Simulation summary

OH-covered monoclinic HfO2(-111) (2.3 terminal OH nm⁻², 2.3 bridging OH nm⁻²), band of the scissor of CH2 bonded to C and S (one mode per cell) at the reacting site after the step OH* + EtSH → SEt* + H2O, lateral cell size 1.3 nm² / r2SCAN+rVV10 (remark: not checked against measurements; the product may have lower forms) / infrared intensity (per cell, field normal to the surface): 0.0 km/mol
densified amorphous SiO2, one H2O molecule / transition-state theory on PBE0-D3(BJ) on r2SCAN+rVV10 geometries (remark: not checked against measurements; the glass is a bond-switching model; may hold only below about 10^5 Pa; uncertain by an order of magnitude or more; a real film may be far more permeable; in some cells a lower path may be missing) / log10 of the permeability in mol/(m s Pa) (dilute gas, 25 °C, median over 5 cells): -30.6
InGaZnO4 with an amorphous structure, O atom (bonded to 1 In, 1 Ga and 1 Zn; 3.67 Å from the defect) at interstitial H (charge +1; as a hydroxyl; nearest metals Ga at 2.4 Å, Ga at 2.6 Å, In at 2.7 Å, In at 2.8 Å and In at 2.8 Å) / LAK on r2SCAN geometries (remark: such values missed their lab check; a learned potential made the glass) / quadrupole coupling C_Q of ¹⁷O: 5.05 MHz
decomposition of adsorbed CH2C(C)C to adsorbed CH2CC and adsorbed atomic carbon on the Ru(0001) surface / RPBE//rev-vdW-DF2 (remark: not checked against measurements) / reaction energy (each species adsorbed separately): -0.70 eV
gas-phase reaction MgCp(NEt2) → MgCp + NEt2 / ωB97M(2)//PBE0-D3(BJ) (remark: not checked against measurements) / bond dissociation enthalpy at 298 K: 288.1 kJ/mol
a free-standing (001) film of 6 cation layers cut from anatase (I41/amd) TiO2, 2×2 cell, with 1 NH3 taken up on each face per 57 Å² cell / PBEsol on r2SCAN+rVV10 geometries (remark: not checked against measurements; these methods wrongly put other TiO2 phases below rutile) / energy relative to the bulk rutile (P42/mnm) phase and free NH3 at 0 K: 162.2 meV per cation / energy of the crystal that it was cut from relative to the bulk rutile (P42/mnm) phase: -63.4 meV per cation
tantalum nitride [P-6m2], point defect F_i, ground-state configuration, F adjacent to 3 Ta and 6 N, F2 gas as the F reservoir / PBEsol on rescaled r2SCAN geometries (remark: not checked against measurements) / solution energy (without zero-point energy): 1.27 eV / solution energy (with zero-point energy from r2SCAN): 1.36 eV
free-standing (010) slab of polar orthorhombic (Pca21) ZrO2 with 12 cation layers, c as the polar axis, unpassivated / r2SCAN+rVV10 (remark: not checked against measurements) / spacing between cation layers 1 and 2 (counted from the surface, mean of both faces): 2.277 Å / spacing between cation layers 2 and 3 (counted from the surface, mean of both faces): 2.711 Å / spacing between cation layers 3 and 4 (counted from the surface, mean of both faces): 2.350 Å / spacing between cation layers 4 and 5 (counted from the surface, mean of both faces): 2.706 Å / spacing between cation layers 5 and 6 (counted from the surface, mean of both faces): 2.359 Å / spacing between cation layers 6 and 7 (counted from the surface, mean of both faces): 2.705 Å
beta-silicon nitride, point defect Re_Si, net magnetization 0 μB (q = -1), 1 μB (q = -2), metastable geometry for q = -2 / DD-r2SCAN (remark: one charge is never the lowest (negative U)) / mass-weighted displacement ΔQ between the charge states (-1/-2): 3.49 amu^½ Å / largest displacement of an atom between the charge states (-1/-2): 0.23 Å
Si(111), with one F on each top Si atom, etch step (*Si)3SiF + H2O(g) → (*Si)2SiF(OH) + *SiH (H2O breaking the Si-Si back bond), 1.15 nm² cell / transition-state theory on RPBE//r2SCAN+rVV10 (remark: r2SCAN+rVV10 missed its lab check on barriers) / log10 of the rate of crossing the barrier in s⁻¹ (from the gas at 1 Torr, per free site, 25 °C): -26.9 / log10 of the rate of crossing the barrier in s⁻¹ (from the gas at 1 Torr, per free site, 250 °C): -14.4 / log10 of the rate of crossing the barrier in s⁻¹ (from the gas at 1 Torr, per free site, 600 °C): -7.6
gaseous Al(OSi(OSiH3)3)(CH3)2 / ωB97X-D3(BJ) / dipole moment: 1.75 D
clean Mo(110) surface, MoOCl4 adsorbed on a full inhibitor layer of aniline (bound by aniline → C6H6N* + ½ H2; 2.6 per nm²), lateral cell area: 1.54 nm² / transition-state theory on optB88-vdW//r2SCAN+rVV10 (remark: not checked against measurements; each molecule is taken to wait as the bound ion; the adsorbed precursor is ionized, so this holds only at about one per cell; with estimated vibrations) / Arrhenius activation energy of molecular desorption (400 °C): 2.33 eV / log10 of the rate constant of molecular desorption in s⁻¹ (250 °C): -5.9 / log10 of the rate constant of molecular desorption in s⁻¹ (400 °C): -0.8 / log10 of the rate constant of molecular desorption in s⁻¹ (550 °C): 2.3
gas-phase reaction BBr3 + H2S → BBr2(SH) + HBr / transition-state theory on ωB97M(2)//PBE0-D3(BJ) (remark: not checked against measurements; the barrier from the reactants' complex may be much higher) / log10 of the rate per molecule in s⁻¹ under 100 Pa of the co-reactant (200 °C): -5.9 / log10 of the rate per molecule in s⁻¹ under 100 Pa of the co-reactant (300 °C): -4.4 / log10 of the rate per molecule in s⁻¹ under 100 Pa of the co-reactant (400 °C): -3.2
aqueous conversion of [Sr(OH)(H2O)7]⁺ (distorted square antiprismatic, singlet) to [Sr(OH)(H2O)6]⁺ (pentagonal bipyramidal, singlet), atom balance closed with H2O(liq) / ωB97M-V/SMD//B3LYP-D4 with no outer waters (remark: not checked against measurements) / standard Gibbs energy change at 25 °C: 3.5 kJ/mol
Cl-covered Pt(110) at a coverage of 1.1 Cl atoms/nm², starting from the clean surface, reaction HCl(g) → Cl(surface) + 1/2 H2(g), lateral cell area of 0.87 nm² / rev-vdW-DF2//r2SCAN+rVV10 (remark: r2SCAN+rVV10 missed its lab check; its electronic state is in doubt; r2SCAN+rVV10's magnetism here may be an artefact) / mean reaction energy (from zero up to this coverage): -1.13 eV
clean NiAl(110) surface, surface Al atom (bonded to 6 Ni and 4 Al, and to N of the adsorbate; level with the adsorbate-free surface's top heavy atom; one of 2 alike) beside adsorbed atomic N, 1.08 nm⁻² coverage / r2SCAN+rVV10 (remark: a bond of the surface opens) / shortest bond length Al-Ni: 2.47 Å / longest bond length Al-Ni: 2.65 Å / shortest bond length Al-Al: 2.79 Å / longest bond length Al-Al: 3.00 Å / bond length Al-N (to the adsorbate): 1.94 Å
CuAl2 [I4/mcm], Co on Cu's site / RPBE + defect scattering theory (remark: not checked against measurements) / residual resistivity in the dilute limit (averaged over directions): 2.93 μΩ cm per at.%
ScBr3 adsorbed on Sc/Si-terminated ScSi(010) (axes c < a < b) / rev-vdW-DF2 (remark: the program warned about an electronic state) / zero-point energy change on adsorption: 0.02 eV / net Bader charge on the adsorbate: -0.72 e / work function change on adsorption (one adsorbate per 1.16 nm²): 0.63 eV / highest harmonic wavenumber of the adsorbate: 279 cm-1